1. Ti2Ge [P4/nmm]: GGA-PBEsol resistivity from phonons at 300 K (in the basal plane) 33.44 μΩ cm, resistivity from phonons at 300 K (along c) 81.94 μΩ cm, electron-phonon coupling constant λ 0.487, electrons' mean free path at 300 K 3.493 nm
2. 15R-ZnS, uniaxial strain ε = -1.5% along [1-100]: PET-OMAD-S (machine-learned potential) energy relative to the unstrained cell 1.315 meV/atom, uniaxial stress, positive in tension -1.429 GPa
3. SnLi2I6 [No. 148]: rVV10 bulk modulus 17 GPa
4. Cd3Hg2Se5 [I-4m2], +2% uniaxial strain along [100]: Stillinger-Weber (force field) volume 28.1 Å³ per atom
5. ReCrB2 [Amm2]: PBEsol+DMFT largest lasting moment of a d shell in the paramagnet 0.431 μB, largest instantaneous moment of a d shell 1.941 μB, mass enhancement of the quasiparticles 1.309
6. InNiRuSc [No. 216]: GAM energy of formation -0.35 eV per atom
7. Sc2Te3 [No. 15], under an applied pressure of 6 GPa: DFT-LDA density of states within about 0.2 eV of the Fermi level 0.125 states/eV per atom
8. ZrSc2N3 [No. 71], uniaxial strain ε = -1.5% along [010]: r²SCAN longest distance from N to its first shell of neighbours 2.281 Å, mean transverse strain 0.298 %
9. YK2O6I [No. 225]: GGA-PBEsol Poisson's ratio (Hill average) 0.239, longitudinal speed of sound in a polycrystal 7.035 km/s, transverse speed of sound in a polycrystal 4.119 km/s, elastic Debye temperature 566.2 K
10. InSbO3 [No. 33]: r2SCAN+D4 (remark: doubtful: it includes the strain energy of another functional's geometry) energy of formation -1.53 eV per atom
11. BaSiF6 [No. 148]: PET-MAD-S 1.6 (machine-learned potential) shear modulus (Hill average) 16.74 GPa, Young's modulus (Hill average) 41.78 GPa, elastic constant C11 59.97 GPa, elastic constant C12 15.33 GPa, elastic constant C13 7.46 GPa, elastic constant C33 67.99 GPa
12. Cs4Cu3Ag [Pmm2], +2% biaxial strain in the (001) plane: BEEF-vdW (remark: without LO-TO splitting) top optical phonon 133 cm⁻¹
13. Ca2LiPSe [No. 123], (001)-plane biaxial strain: -1.5%: LAK energy relative to the unstrained cell 5.765 meV/atom, mean in-plane stress, positive in tension -2.200 GPa
14. GaIn2NSb2 [No. 156], (11-20)-plane biaxial strain: +1.5%: PET-OMat-S (machine-learned potential) energy relative to the unstrained cell 2.771 meV/atom, mean in-plane stress, positive in tension 1.062 GPa
15. Al2AsPSe8 [No. 1], at the lattice parameters of Sc2AsPSe8: rVV10 lowest optical phonon at the zone centre (negative if imaginary) 29.18 cm⁻¹
16. Rb2KTlI4 [P2/m], +1.2% uniaxial strain along [100]: rev-vdW-DF2 energy relative to the unstrained cell 0.196 meV/atom, uniaxial stress, positive in tension 0.114 GPa